Simulation summary

crystal & system & method & remark & result \\
\hline
fluorine-terminated silicon (110) with one Si-F bond per top-layer atom & etch step (*Si)SiF3 → *SiF + SiF2(g) (SiF2 leaving; once the site has reacted with 2 F2), 1.25 nm² cell & transition-state theory on HSE06-D3(BJ)//r²SCAN+rVV10 with a CCSD(T) cluster correction & r2SCAN+rVV10 missed its lab check on barriers & log10 of the rate constant of crossing the barrier in s⁻¹ (25 °C) -15.6; log10 of the rate constant of crossing the barrier in s⁻¹ (250 °C) -3.3; log10 of the rate constant of crossing the barrier in s⁻¹ (600 °C) 3.3 \\
α-quartz SiO$_{2}$(0001) slab at a geminal hydroxyl coverage of 9.7 OH/nm² & etch step (*O)2Si(OH)2 + H2O(g) + NH3(g) → (*O)Si(OH)3 + *OH + NH3(g) (H2O breaking the Si-O back bond, with NH3 as the proton's relay), 1.44 nm² cell & transition-state theory on rev-vdW-DF2//r²SCAN+rVV10 & r2SCAN+rVV10 missed its lab check on barriers; the products lie above the transition state & log10 of the rate constant of crossing the barrier in s⁻¹ (from the adsorbed state, 25 °C) -10.9; log10 of the rate constant of crossing the barrier in s⁻¹ (from the adsorbed state, 250 °C) -1.4; log10 of the rate constant of crossing the barrier in s⁻¹ (from the adsorbed state, 600 °C) 3.7 \\
Pt(111) with 0.9 O/nm² on the terrace & etch step *Pt + *O → PtO(g) (the Pt is an adatom, and takes O from the terrace), 1.07 nm² cell & transition-state theory on RPBE//r²SCAN+rVV10 & not checked against measurements; its electronic state is in doubt; the products lie above the transition state & log10 of the rate constant of crossing the barrier in s⁻¹ (25 °C) 5.0; log10 of the rate constant of crossing the barrier in s⁻¹ (250 °C) 8.5; log10 of the rate constant of crossing the barrier in s⁻¹ (600 °C) 10.4 \\
bare Ta(110) & reaction Ru(dmbd)(CO)3 → Ru(dmbd)(CO)2* + CO* (dissociative adsorption; dmbd = 2,3-dimethylbutadiene), 1.23 nm² cell & transition-state theory on RPBE//r²SCAN+rVV10 & r2SCAN+rVV10 missed its lab check on barriers & log10 of the rate constant of crossing the barrier in s⁻¹ (from the adsorbed state, 100 °C) 10.1; log10 of the rate constant of crossing the barrier in s⁻¹ (from the adsorbed state, 200 °C) 10.7; log10 of the rate constant of crossing the barrier in s⁻¹ (from the adsorbed state, 300 °C) 11.1; log10 of the rate constant of crossing the barrier in s⁻¹ (from the adsorbed state, 400 °C) 11.3 \\
β-Si$_{3}$N$_{4}$(0001) surface with 6.0 NH$_{2}$/nm² and 6.0 NH/nm² & reaction N-HfCl(NH2)2* + NH3 → N-Hf(NH2)3* + HCl (co-reactant's ligand exchange; following N-H* + HfCl4 → N-HfCl3* + HCl and then N-HfCl3* + NH3 → N-HfCl2(NH2)* + HCl and then N-HfCl2(NH2)* + NH3 → N-HfCl(NH2)2* + HCl; the grafted Hf is bonded to one N and three NH2 of the surface), 1.50 nm² cell & transition-state theory on r²SCAN+rVV10 & this method missed its lab check on barriers; the products lie above the transition state & log10 of the rate constant of crossing the barrier in s⁻¹ (from the adsorbed state, 300 °C) 4.3; log10 of the rate constant of crossing the barrier in s⁻¹ (from the adsorbed state, 400 °C) 5.4 \\
otherwise bare GaP(001)-(2×4) with surface heterodimers & reaction C2H5* → H* + C2H4(g) (β-hydride elimination; the group's β H atom goes to a surface P atom that is bonded to its site) at the two atoms of one dimer (Ga-C2H5 and bare P), 2.36 nm² cell & transition-state theory on r²SCAN+rVV10 & not checked against measurements & log10 of the rate constant of crossing the barrier in s⁻¹ (400 °C) 6.1; log10 of the rate constant of crossing the barrier in s⁻¹ (550 °C) 7.4; log10 of the rate constant of crossing the barrier in s⁻¹ (700 °C) 8.3 \\
H-covered Si(001)-2×1, with one Ge atom just under the site & reaction Si3H8(g) + H* → SiH3* + Si2H6(g) (exchange with a surface group; the molecule's Si atom gives one of its own H atoms to the leaving group, and takes the surface's) at a surface Si atom, 2.36 nm² cell & transition-state theory on ωB97M-V//r²SCAN+rVV10 with a CCSD(T) cluster correction & not checked against measurements; a higher saddle may lie on the way; a lower path may exist & log10 of the rate constant of crossing the barrier in s⁻¹ (from the adsorbed state, 800 °C) 3.2; log10 of the rate constant of crossing the barrier in s⁻¹ (from the adsorbed state, 1000 °C) 4.7 \\
clean Si$_{0.5}$Ge$_{0.5}$(001)-(2×1) surface, pseudomorphically strained to Si (−2.0% strain) & reaction P (adatom) + Si (top layer) → P (top layer) + Si (adatom) (an adatom's exchange into the top layer), 2.36 nm² cell & transition-state theory on r²SCAN+rVV10 & not checked against measurements; one random arrangement of the alloy & log10 of the rate constant of crossing the barrier in s⁻¹ (400 °C) 4.9; log10 of the rate constant of crossing the barrier in s⁻¹ (600 °C) 6.8; log10 of the rate constant of crossing the barrier in s⁻¹ (800 °C) 8.0; log10 of the rate constant of crossing the barrier in s⁻¹ (1000 °C) 8.8 \\
bare Mo(110) & reaction NMe2* → MeN=CH2* + H* (ligand's decomposition on a metal; following HNMe2 → NMe2* + H), 1.12 nm² cell & transition-state theory on rev-vdW-DF2//r²SCAN+rVV10 & - & log10 of the rate constant of crossing the barrier in s⁻¹ (100 °C) 6.7; log10 of the rate constant of crossing the barrier in s⁻¹ (200 °C) 8.0; log10 of the rate constant of crossing the barrier in s⁻¹ (300 °C) 8.9; log10 of the rate constant of crossing the barrier in s⁻¹ (400 °C) 9.5 \\
hydroxyl-covered α-Al$_{2}$O$_{3}$(0001) surface bearing 15.3 bridging OH groups nm⁻² & reaction O-H* + AlH3(NEtMe2) → O-AlH2(NEtMe2)* + H2 (first ligand exchange), 1.37 nm² cell & transition-state theory on RPBE//r²SCAN+rVV10 & r2SCAN+rVV10 missed its lab check on barriers & log10 of the rate constant of crossing the barrier in s⁻¹ (from the adsorbed state, 100 °C) 3.6; log10 of the rate constant of crossing the barrier in s⁻¹ (from the adsorbed state, 200 °C) 5.5; log10 of the rate constant of crossing the barrier in s⁻¹ (from the adsorbed state, 300 °C) 6.8 \\
clean ZnO(10$\bar{1}$0) (wurtzite) & reaction MoO2Cl* → MoO2* + Cl* (further dissociation; following MoO2Cl2 → MoO2Cl* + Cl*; the grafted Mo is bonded to two O of the surface), 1.34 nm² cell & transition-state theory on r²SCAN+rVV10 & not checked against measurements & log10 of the rate constant of crossing the barrier in s⁻¹ (100 °C) 6.8; log10 of the rate constant of crossing the barrier in s⁻¹ (200 °C) 8.2; log10 of the rate constant of crossing the barrier in s⁻¹ (300 °C) 9.1; log10 of the rate constant of crossing the barrier in s⁻¹ (400 °C) 9.7 \\
Ge(100)-(2×1), with one OH and one H on each dimer, and every OH on the same side of the row & reaction O-H* + Ti(OiPr)4 → O-Ti(OiPr)3* + iPrOH (first ligand exchange), 1.28 nm² cell & transition-state theory on ωB97M-V//r²SCAN+rVV10 & r2SCAN+rVV10 missed its lab check on barriers; crowded by its periodic images; the products lie above the transition state & log10 of the rate constant of crossing the barrier in s⁻¹ (from the adsorbed state, 100 °C) 8.3; log10 of the rate constant of crossing the barrier in s⁻¹ (from the adsorbed state, 200 °C) 9.3; log10 of the rate constant of crossing the barrier in s⁻¹ (from the adsorbed state, 300 °C) 9.9; log10 of the rate constant of crossing the barrier in s⁻¹ (from the adsorbed state, 400 °C) 10.3 \\